## Sc-Cu-Sn compound Sc$_{6}$CuSn$_{2}$ [P-62m]
r²SCAN results
3d-projected electron count per Sc site in the occupied bands: 1.8
occupied Sc 3d band center relative to the Fermi level: -1.35 eV
3d-projected electron count per Cu site in the occupied bands: 9.6
occupied Cu 3d band center relative to the Fermi level: -3.50 eV
5s-projected electron count per Sn site in the occupied bands: 1.4
occupied Sn 5s band center relative to the Fermi level: -7.73 eV

## La-Y-Ag-Bi compound LaYAg$_{2}$Bi$_{4}$ [P4mm]
r²SCAN+rVV10 results
4d-projected electron count per Ag site in the occupied bands: 9.8
occupied Ag 4d band center relative to the Fermi level: -4.87 eV
6s-projected electron count per Bi site in the occupied bands: 1.7
occupied Bi 6s band center relative to the Fermi level: -10.95 eV
6p-projected electron count per Bi site in the occupied bands: 3.5
occupied Bi 6p band center relative to the Fermi level: -2.59 eV

## ordered CaPt$_{2}$In$_{0.5}$Ga$_{1.5}$ [P-4m2]
r²SCAN results
5d-projected electron count per Pt site in the occupied bands: 9.1
occupied Pt 5d band center relative to the Fermi level: -3.60 eV
5s-projected electron count per In site in the occupied bands: 1.1
occupied In 5s band center relative to the Fermi level: -6.19 eV
5p-projected electron count per In site in the occupied bands: 2.2
occupied In 5p band center relative to the Fermi level: -3.88 eV

## BiNiO3 [P-1]
r²SCAN+U results
6s-projected electron count per Bi site in the occupied bands: 1.5
barycentre of the filled part of the Bi 6s band referenced to the valence band edge E$_{v}$: -8.92 eV
6p-projected electron count per Bi site in the occupied bands: 1.2
barycentre of the filled part of the Bi 6p band referenced to the valence band edge E$_{v}$: -4.41 eV
3d-projected electron count per Ni site in the occupied bands: 8.2
barycentre of the filled part of the Ni 3d band referenced to the valence band edge E$_{v}$: -2.97 eV

## ScRhGe [P4/nmm]
r²SCAN results
3d-projected electron count per Sc site in the occupied bands: 1.8
occupied Sc 3d band center relative to the Fermi level: -2.05 eV
4d-projected electron count per Rh site in the occupied bands: 8.3
occupied Rh 4d band center relative to the Fermi level: -3.10 eV
4s-projected electron count per Ge site in the occupied bands: 1.4
occupied Ge 4s band center relative to the Fermi level: -9.23 eV

## YSiS$_{3}$ [P2$_{1}$/c]
r²SCAN results
4d-projected electron count per Y site in the occupied bands: 1.6
3p-projected electron count per Si site in the occupied bands: 2.4
3p-projected electron count per S site in the occupied bands: 4.7
barycentre of the filled part of the S 3p band referenced to the valence band edge E$_{v}$: -2.67 eV

## Ca$_{2}$VF$_{8}$ (calcium vanadium fluoride) [C2/m]
r²SCAN+U results
3d-projected electron count per V site in the occupied bands: 2.7
barycentre of the filled part of the V 3d band referenced to the valence band edge E$_{v}$: -3.91 eV
2p-projected electron count per F site in the occupied bands: 5.7
barycentre of the filled part of the F 2p band referenced to the valence band edge E$_{v}$: -3.39 eV

## LaNi4Cu8 [I4/mmm]
r²SCAN results
5d-projected electron count per La site in the occupied bands: 2.5
occupied La 5d band center relative to the Fermi level: -3.22 eV
4f-projected electron count per La site in the occupied bands: 0.2
occupied La 4f band center relative to the Fermi level: -2.24 eV
3d-projected electron count per Ni site in the occupied bands: 8.9
occupied Ni 3d band center relative to the Fermi level: -1.67 eV

## 6H-perovskite Ba$_{3}$NiRu$_{2}$O$_{9}$
r²SCAN+U results
5p-projected electron count per Ba site in the occupied bands: 5.9
barycentre of the filled part of the Ba 5p band referenced to the valence band edge E$_{v}$: -11.21 eV
3d-projected electron count per Ni site in the occupied bands: 8.1
barycentre of the filled part of the Ni 3d band referenced to the valence band edge E$_{v}$: -3.48 eV
4d-projected electron count per Ru site in the occupied bands: 5.6
barycentre of the filled part of the Ru 4d band referenced to the valence band edge E$_{v}$: -4.21 eV

## Ca4ZnGa3 [Pmm2]
r²SCAN results
3d-projected electron count per Zn site in the occupied bands: 10
occupied Zn 3d band center relative to the Fermi level: -7.21 eV
4s-projected electron count per Ga site in the occupied bands: 1.5
occupied Ga 4s band center relative to the Fermi level: -5.94 eV
4p-projected electron count per Ga site in the occupied bands: 3.0
occupied Ga 4p band center relative to the Fermi level: -1.60 eV

## Sc$_{6}$TeO$_{12}$ [R-3]
r²SCAN results
3d-projected electron count per Sc site in the occupied bands: 1.2
barycentre of the filled part of the Sc 3d band referenced to the valence band edge E$_{v}$: -2.30 eV
5s-projected electron count per Te site in the occupied bands: 0.7
barycentre of the filled part of the Te 5s band referenced to the valence band edge E$_{v}$: -9.04 eV
5p-projected electron count per Te site in the occupied bands: 1.2
barycentre of the filled part of the Te 5p band referenced to the valence band edge E$_{v}$: -5.23 eV

## Zr-Co-Ir-Cu compound Zr$_{8}$Co$_{2}$IrCu [C222]
r²SCAN results
4d-projected electron count per Zr site in the occupied bands: 3.1
occupied Zr 4d band center relative to the Fermi level: -1.65 eV
3d-projected electron count per Co site in the occupied bands: 7.8
occupied Co 3d band center relative to the Fermi level: -1.99 eV
5d-projected electron count per Ir site in the occupied bands: 7.9
occupied Ir 5d band center relative to the Fermi level: -3.56 eV

## Ce$_{2}$PuHf$_{3}$N$_{6}$ (cerium plutonium hafnium nitride) [C2/m]
r²SCAN results
5f-projected electron count per Pu site in the occupied bands: 5.3
occupied Pu 5f band center relative to the Fermi level: -1.18 eV
5d-projected electron count per Hf site in the occupied bands: 2.1
occupied Hf 5d band center relative to the Fermi level: -4.20 eV
2p-projected electron count per N site in the occupied bands: 4.0
occupied N 2p band center relative to the Fermi level: -4.17 eV

## C$_{6}$H$_{18}$Cl$_{4}$MnN$_{2}$ [P2$_{1}$/c]
r²SCAN+rVV10 results
2p-projected electron count per C site in the occupied bands: 3.0
barycentre of the filled part of the C 2p band referenced to the valence band edge E$_{v}$: -5.49 eV
3p-projected electron count per Cl site in the occupied bands: 5.7
barycentre of the filled part of the Cl 3p band referenced to the valence band edge E$_{v}$: -2.46 eV

## double perovskite Sr$_{2}$LuBiO$_{6}$
r²SCAN results
5d-projected electron count per Lu site in the occupied bands: 1.3
barycentre of the filled part of the Lu 5d band referenced to the valence band edge E$_{v}$: -2.25 eV
4f-projected electron count per Lu site in the occupied bands: 14
barycentre of the filled part of the Lu 4f band referenced to the valence band edge E$_{v}$: -1.42 eV
6s-projected electron count per Bi site in the occupied bands: 1.0
barycentre of the filled part of the Bi 6s band referenced to the valence band edge E$_{v}$: -8.39 eV

## Pd-Pt-In compound Pd$_{3}$Pt$_{3}$In$_{2}$ [Pmmm]
r²SCAN results
4d-projected electron count per Pd site in the occupied bands: 9.3
occupied Pd 4d band center relative to the Fermi level: -2.66 eV
5d-projected electron count per Pt site in the occupied bands: 9.0
occupied Pt 5d band center relative to the Fermi level: -2.82 eV
5s-projected electron count per In site in the occupied bands: 1.1
occupied In 5s band center relative to the Fermi level: -6.15 eV

## Sr2CaLaO4 [P2/m]
r²SCAN results
5d-projected electron count per La site in the occupied bands: 1.7
occupied La 5d band center relative to the Fermi level: -4.18 eV
4f-projected electron count per La site in the occupied bands: 0.2
occupied La 4f band center relative to the Fermi level: -4.75 eV
2p-projected electron count per O site in the occupied bands: 5.2
occupied O 2p band center relative to the Fermi level: -5.22 eV

## Y6Rh2Bi [Immm]
r²SCAN results
4d-projected electron count per Y site in the occupied bands: 2.0
occupied Y 4d band center relative to the Fermi level: -1.77 eV
4d-projected electron count per Rh site in the occupied bands: 8.4
occupied Rh 4d band center relative to the Fermi level: -2.71 eV
6s-projected electron count per Bi site in the occupied bands: 1.6
occupied Bi 6s band center relative to the Fermi level: -11.57 eV

## Mg$_{2}$Ni$_{21}$P$_{6}$ (magnesium nickel phosphide) [Fm-3m]
r²SCAN results
3d-projected electron count per Ni site in the occupied bands: 8.9
occupied Ni 3d band center relative to the Fermi level: -2.04 eV
3p-projected electron count per P site in the occupied bands: 3.8
occupied P 3p band center relative to the Fermi level: -6.08 eV

## BaBi2Sb [C2/m]
r²SCAN+rVV10 results
5s-projected electron count per Sb site in the occupied bands: 1.8
occupied Sb 5s band center relative to the Fermi level: -8.91 eV
5p-projected electron count per Sb site in the occupied bands: 3.8
occupied Sb 5p band center relative to the Fermi level: -2.31 eV

## Ca-Y-Cu compound CaYCu$_{10}$ [Pmmm]
r²SCAN results
4d-projected electron count per Y site in the occupied bands: 2.3
occupied Y 4d band center relative to the Fermi level: -2.83 eV
3d-projected electron count per Cu site in the occupied bands: 9.8
occupied Cu 3d band center relative to the Fermi level: -3.18 eV

## W-Pt compound WPt$_{5}$ [Cmmm]
r²SCAN results
5d-projected electron count per W site in the occupied bands: 4.7
occupied W 5d band center relative to the Fermi level: -4.10 eV
5d-projected electron count per Pt site in the occupied bands: 8.9
occupied Pt 5d band center relative to the Fermi level: -3.88 eV

## Cu2V2O7 [C2/c]
r²SCAN+U results
3d-projected electron count per Cu site in the occupied bands: 9.2
barycentre of the filled part of the Cu 3d band referenced to the valence band edge E$_{v}$: -3.48 eV
3d-projected electron count per V site in the occupied bands: 2.9
barycentre of the filled part of the V 3d band referenced to the valence band edge E$_{v}$: -3.84 eV
2p-projected electron count per O site in the occupied bands: 4.9
barycentre of the filled part of the O 2p band referenced to the valence band edge E$_{v}$: -3.04 eV

## C$_{15}$H$_{9}$F$_{3}$O$_{2}$ [P2$_{1}$]
r²SCAN+rVV10 results
2p-projected electron count per F site in the occupied bands: 5.3
barycentre of the filled part of the F 2p band referenced to the valence band edge E$_{v}$: -5.32 eV